Calculations on a MgNaCs3Se2I2(118) slab [I-4m2, tetragonal] with r2SCAN+rVV10 yield an E_surf of 0.36 J m-2. With r2SCAN+U, we obtain for a NiGeO3(010) slab [Pbca, orthorhombic] an E_surf of 1.09 J m-2. With r2SCAN+rVV10, we obtain for an AuIr9Zr8Sc2Sb10(15-1) slab [Cm, monoclinic] (remark: may be polar) an E_surf of 1.92 J m-2. With r²SCAN, we obtain for a TiMg2B6(311) slab [Pbam, orthorhombic] an E_surf of 2.00 J m-2. Calculations on the (001) surface of Be3SiAs2Se2 [P-4m2] with r²SCAN yield an E_surf of 0.88 J m-2. Calculations on the (011) surface of TlV3O8 [P21/m] with r²SCAN yield an E_surf of 0.36 J m-2. With r²SCAN, we obtain for a VSn2Pb4SbO13(110) slab [P21, monoclinic] an E_surf of 0.92 J m-2. Calculations on an ordered Hf0.5Ti0.5N(10-10) slab [P63/mmc, hexagonal] with r²SCAN yield an E_surf of 1.99 J m-2. With r2SCAN+rVV10, we obtain for a C15 V2Ta(110) slab [Fd-3m, cubic] an E_surf of 3.20 J m-2. Calculations on the (001) surface of NaLiMo2O2Br2F8 [P-1] with r2SCAN+rVV10 yield an E_surf of 0.10 J m-2. Calculations on the (010) surface of PtPHSe [Pc] with r²SCAN yield an E_surf of 0.98 J m-2. With r2SCAN+rVV10, we obtain for a Sn2Cd2SbP3(201) slab [C2, monoclinic] an E_surf of 0.70 J m-2. With r²SCAN, we obtain for the (20-3) surface of BaLaN4 [C2] an E_surf of 0.75 J m-2. Calculations on a Mg2Si5As8(101) slab [P-4, tetragonal] with r²SCAN yield an E_surf of 0.54 J m-2. Calculations on a MgCaTe2(21-34) slab [R-3m, rhombohedral] with r2SCAN+rVV10 yield an E_surf of 0.58 J m-2. With r²SCAN, we obtain for the (210) surface of Lu2FeCo3 [P4332] an E_surf of 1.90 J m-2. Calculations on a CaSO4(100) slab [I41/amd, tetragonal] with r²SCAN yield an E_surf of 0.39 J m-2. With r²SCAN, we obtain for a FeHg3S4(110) slab [Pmm2, orthorhombic] an E_surf of 0.30 J m-2. With r2SCAN+rVV10, we obtain for a SOF2(001) slab [P21, monoclinic] an E_surf of 0.12 J m-2. Calculations on an OF2(101) slab [Imm2, orthorhombic] with r2SCAN+rVV10 yield an E_surf of 0.08 J m-2. With GGA-PBEsol, we obtain for an In3Li2Ge3(102) slab [I-4m2, tetragonal] an E_surf of 0.70 J m-2. With r2SCAN+U, we obtain for a MnNiO3(010) slab [Pnma, orthorhombic] (remark: perhaps lowered by a distortion) an E_surf of 0.96 J m-2. With r²SCAN, we obtain for a NbTaGdNaO7(011) slab [Imma, orthorhombic] (remark: may be polar) an E_surf of 1.55 J m-2. With r²SCAN, we obtain for an Au2Pd7O10(121) slab [I41, tetragonal] an E_surf of 1.16 J m-2.